Computed values

We ran GGA-PBEsol on the (101) surface plane of Mn<sub>2</sub>GeSe<sub>4</sub> in I-42m (10.1 Å thick film) (remark: not the ground state; doubtful: the gap is so narrow that the bands may be crossed or inverted) and found that its calculated band gap E<sub>g</sub> is 0.07 eV.
When the (010) surface plane of La<sub>2</sub>GaAl<sub>5</sub> in Amm2 (9.9 Å thick film) is calculated with HSE06, the calculated band gap E<sub>g</sub> is 0.00 eV.
When a (110)-oriented film of HfAuAg (about 8 Å thick, with cadmium in place of the outermost silver) is calculated with HISS, the calculated band gap E<sub>g</sub> is 0.00 eV.
When bulk LaSb2 (Cmce) is measured, the band gap is 0 eV (a metal, no gap). When the (010) surface plane of lanthanum diantimonide (LaSb<sub>2</sub>) in P2<sub>1</sub>/c (14.5 Å thick film) is calculated with HISS, the calculated band gap E<sub>g</sub> is 0.00 eV.
When the (100) surface plane of Ta<sub>3</sub>W<sub>2</sub>Mo<sub>3</sub> in Immm (6.4 Å thick film) is calculated with BLYP, the calculated band gap E<sub>g</sub> is 0.00 eV.
When Ba<sub>2</sub>Ga<sub>3</sub>Ge in P6/mmm is calculated with HSE06, the calculated band gap E<sub>g</sub> is 0.00 eV.
We ran HSE03 on Hf5Zn in P4/mmm and found that its calculated band gap E<sub>g</sub> is 0.00 eV.
When a (100)-oriented film of WMo (about 8 Å thick, with niobium in place of the outermost molybdenum) is calculated with HSE06, the calculated band gap E<sub>g</sub> is 0.00 eV.
When the (100) surface of RuCo2Ni3Al6 in P2/m (12.1 Å film) is calculated with BLYP, the calculated band gap E<sub>g</sub> is 0.00 eV.
When the (110) surface plane of Ga<sub>3</sub>As<sub>2</sub>Sb in Cmc2<sub>1</sub> (8.1 Å thick film) is calculated with r²SCAN, the calculated band gap E<sub>g</sub> is 1.50 eV.
When Nb<sub>3</sub>C in Pmmn is calculated with HSE06, the calculated band gap E<sub>g</sub> is 0.00 eV.
We ran r²SCAN on Ca<sub>2</sub>Ti<sub>3</sub>PbO<sub>10</sub> in P-1 and found that its calculated band gap E<sub>g</sub> is 2.70 eV.
When the (001) surface plane of CoS<sub>2</sub>Cl<sub>2</sub> in C2/m (13.9 Å thick film) is calculated with r2SCAN+rVV10 (remark: doubtful: a missing or small moment may come from starting with too little spin, or none), the calculated band gap E<sub>g</sub> is 0.00 eV.
When MgHfNi<sub>2</sub>Bi<sub>2</sub> in I-42d is calculated with optB88-vdW (remark: doubtful: the gap is so narrow that the bands may be crossed or inverted), the calculated band gap E<sub>g</sub> is 0.12 eV.
When the (100) surface plane of HfAu<sub>5</sub> in C2/m (4.4 Å thick film) is calculated with r²SCAN, the calculated band gap E<sub>g</sub> is 0.00 eV.
We ran HSE06 on MgLi<sub>2</sub>SiSeS<sub>3</sub> in Cm and found that its calculated band gap E<sub>g</sub> is 3.97 eV.